PBEsol predicts that BiScS3 in P2_1/m has a ΔHf of -1.16 eV per atom.
PET-MAD-S 1.6 (machine-learned potential) gives Y3GaAl3N7 in Cm a ΔHf of -1.36 eV per atom.
r²SCAN predicts that ordered PbSe0.5Te0.5 in Pmmn has a ΔHf of -0.58 eV per atom.
PBEsol predicts that In3Ti4 in P6_3/m has a ΔHf of -0.13 eV per atom.
Measurements on KBF4 (Pnma) find a formation enthalpy of -1887 kJ/mol (single crystal, 298 K, reaction calorimetry). PBEsol predicts that avogadrite (potassium fluoroborate) in Pnma has a ΔHf of -3.05 eV per atom.
optB88-vdW gives BiInS in C2/m (remark: doubtful: it includes the strain energy of another functional's geometry) a ΔHf of -0.40 eV per atom.
LDA gives Au3Sc4Ge in R-3m (remark: doubtful: it includes the strain energy of another functional's geometry) a ΔHf of -0.85 eV per atom.
HSE06 gives RhRuSrP2 in I-4m2 (remark: doubtful: it includes the strain energy of another functional's geometry) a ΔHf of -1.13 eV per atom.
HSE06 gives AuRh2Y4 in R-3m (remark: doubtful: it includes the strain energy of another functional's geometry) a ΔHf of -0.84 eV per atom.
PBEsol predicts that ZnCd2MgTe4 in P-42m has a ΔHf of -0.48 eV per atom.
r²SCAN gives Sc3Cu2Al in P4/mmm a ΔHf of -0.37 eV per atom.
r2SCAN-L gives A15 W3Si a ΔHf of 0.02 eV per atom.
HSE06 predicts that Bi4Y5La3As2Te2 in Cm has a ΔHf of -1.46 eV per atom.
PET-OMAD-S (machine-learned potential) predicts that AlGaIn2N2P2 in Pm has a ΔHf of -0.22 eV per atom.
MACE-MPA-0 (machine-learned potential) predicts that Sr2OsRhO6 in R-3 has a ΔHf of -1.86 eV per atom.
PBEsol gives Cd2SSe in I-42d a ΔHf of -0.59 eV per atom.
PET-OMAD-S (machine-learned potential) gives BaYBi in I4/mmm a ΔHf of -0.76 eV per atom.
MS2 predicts that Al2GeTe in I-42d (remark: doubtful: it includes the strain energy of another functional's geometry) has a ΔHf of -0.25 eV per atom.
HSE06 gives Y3NiAl3Ge2 in P-62m (remark: doubtful: it includes the strain energy of another functional's geometry) a ΔHf of -0.84 eV per atom.
r2SCAN+D3(BJ) predicts that BiSb5Se6Te3 in Cm has a ΔHf of -0.22 eV per atom.
PET-OMAD-S (machine-learned potential) gives InCdTlBr6 in P312 a ΔHf of -0.95 eV per atom.
PET-OMat-S (machine-learned potential) gives CoAgRb2Cl6 in P-3m1 a ΔHf of -1.31 eV per atom.
HSE06 predicts that Au8Pd in I4/mmm (remark: doubtful: it includes the strain energy of another functional's geometry) has a ΔHf of -0.06 eV per atom.
HSE06 gives Pd2La2Si3Ge in Amm2 a ΔHf of -0.98 eV per atom.
mBEEF predicts that Ta3V3SiGe2 in P-62m has a ΔHf of -0.47 eV per atom.
PBEsol gives V5S4 in I4/m a ΔHf of -1.06 eV per atom.
PET-OMAD-S (machine-learned potential) gives Al3Cu12Ge in Im-3m a ΔHf of -0.15 eV per atom.
r²SCAN gives Sn2Ta in I4/mcm a ΔHf of 0.04 eV per atom.
HSE06 predicts that In3B2PAs4 in Imm2 (remark: doubtful: it includes the strain energy of another functional's geometry) has a ΔHf of 0.07 eV per atom.
rVV10 predicts that a nanosheet of Sn2NbS4Se2 in C2/m (1 layer) has a ΔHf of -0.48 eV per atom.
BEEF-vdW predicts that Pt3Rh2 in I4/mmm (remark: doubtful: it includes the strain energy of another functional's geometry) has a ΔHf of 0.01 eV per atom.
PET-OMAD-S (machine-learned potential) gives Rb3CsGe2Cl6Br2 in Amm2 a ΔHf of -1.51 eV per atom.